1. one added water molecule (whole or as two hydroxyls) in amorphous In-Zn oxide (In:Zn = 1:2), at a site beside a void where it rests at charge 0 as two hydroxyls, with O bonded to Zn at 1.99 Å, Zn at 2.14 Å, In at 2.27 Å, and O bonded to Zn at 2.09 Å, In at 2.17 Å: DD-PBE0 (remark: a learned potential made the glass; not checked against measurements, and a related check on crystals missed; one site in one model; includes a lasting rearrangement of the glass) E(2 OH) − E(intact molecule) -1.15 eV
2. interstitial H2O (molecular or as 2 OH) in a-In-Ga-Zn-O with In:Ga:Zn = 1:1:4, at a site beside a void where it rests at charge 0 as two hydroxyls, with O bonded to Zn at 2.11 Å, In at 2.26 Å, and O bonded to Zn at 1.97 Å, Zn at 2.08 Å, Zn at 2.18 Å: HSE06 (relaxed in HSE06) (remark: a learned potential made the glass; not checked against measurements, and a related check on crystals missed; one site in one model; includes a lasting rearrangement of the glass) E(2 OH) − E(intact molecule) -0.52 eV
3. water interstitial (H2O or 2 OH) in a-InGaZnO4 (low density, 4.75 g cm⁻³), averaged over sites bordering voids: HISS (remark: a learned potential made the glass; not checked against measurements, and a related check on crystals missed) E(2 OH) − E(intact molecule) -0.52 eV
4. one added water molecule (whole or as two hydroxyls) in amorphous In-Zn oxide (In:Zn = 1:3), at a site beside a void where it rests at charge 0 as two hydroxyls, with O bonded to Zn at 2.01 Å, Zn at 2.04 Å, Zn at 2.06 Å, and O bonded to Zn at 2.04 Å, Zn at 2.08 Å, Zn at 2.09 Å: DD-PBE0 (remark: a learned potential made the glass; not checked against measurements, and a related check on crystals missed; one site in one model) E(2 OH) − E(intact molecule) -1.25 eV
5. one added water molecule (whole or as two hydroxyls) in amorphous In-Ga oxide (In:Ga = 1:1), mean over sites beside voids: HSE06 (relaxed in HSE06) (remark: a learned potential made the glass; not checked against measurements, and a related check on crystals missed) E(2 OH) − E(intact molecule) -0.35 eV
6. one added water molecule (whole or as two hydroxyls) in amorphous Ga2O3, at a site beside a void where it rests at charge 0 as two hydroxyls, with O bonded to Ga at 1.89 Å, Ga at 1.92 Å, and O bonded to Ga at 1.93 Å, Ga at 2.14 Å: HSE06 (relaxed in HSE06) (remark: a learned potential made the glass; not checked against measurements, and a related check on crystals missed; one site in one model) E(2 OH) − E(intact molecule) -0.94 eV
7. interstitial H2O (molecular or as 2 OH) in a-In-Ga-Zn-O with In:Ga:Zn = 5:1:3, at a site beside a void where it rests at charge 0 as two hydroxyls, with O bonded to Zn at 2.06 Å, In at 2.23 Å, In at 2.24 Å, and O bonded to Zn at 2.08 Å, In at 2.15 Å, In at 2.51 Å: HSE06 (relaxed in HSE06) (remark: a learned potential made the glass; not checked against measurements, and a related check on crystals missed; one site in one model) E(2 OH) − E(intact molecule) -0.30 eV
8. one added water molecule (whole or as two hydroxyls) in amorphous In2O3, at a site beside a void where it rests at charge 0 as two hydroxyls, with O bonded to In at 2.18 Å, In at 2.22 Å, In at 2.27 Å, and O bonded to In at 2.19 Å, In at 2.20 Å, In at 2.35 Å: hybrid DFT (HSE06) (remark: a learned potential made the glass; not checked against measurements, and a related check on crystals missed; one site in one model) E(2 OH) − E(intact molecule) -0.11 eV
9. interstitial H2O (molecular or as 2 OH) in a-In-Ga-Zn-O with In:Ga:Zn = 5:1:6, at a site beside a void where it rests at charge 0 as two hydroxyls, with O bonded to Zn at 2.06 Å, In at 2.23 Å, In at 2.42 Å, and O bonded to Zn at 1.93 Å, Zn at 1.98 Å, Zn at 2.13 Å: DD-PBE0 (remark: a learned potential made the glass; not checked against measurements, and a related check on crystals missed; one site in one model) E(2 OH) − E(intact molecule) -1.11 eV
10. one added water molecule (whole or as two hydroxyls) in amorphous In-Ga oxide (In:Ga = 3:1), at a site beside a void where it rests at charge 0 as two hydroxyls, with O bonded to Ga at 1.85 Å, In at 2.14 Å, and O bonded to In at 2.13 Å, In at 2.63 Å: HISS (remark: a learned potential made the glass; not checked against measurements, and a related check on crystals missed; one site in one model) E(2 OH) − E(intact molecule) -0.11 eV
11. one added water molecule (whole or as two hydroxyls) in amorphous Ga-Zn oxide (Ga:Zn = 1:5), averaged over sites bordering voids: HSE06 (relaxed in HSE06) (remark: a learned potential made the glass; not checked against measurements, and a related check on crystals missed) E(2 OH) − E(intact molecule) -0.72 eV
12. interstitial H2O (molecular or as 2 OH) in a-In-Ga-Zn-O with In:Ga:Zn = 1:3:6, at a site beside a void where it rests at charge 0 as two hydroxyls, with O bonded to Zn at 2.02 Å, Zn at 2.12 Å, In at 2.28 Å, and O bonded to Zn at 1.97 Å, Ga at 1.99 Å: hybrid DFT (HSE06) (remark: a learned potential made the glass; not checked against measurements, and a related check on crystals missed; one site in one model) E(2 OH) − E(intact molecule) -0.38 eV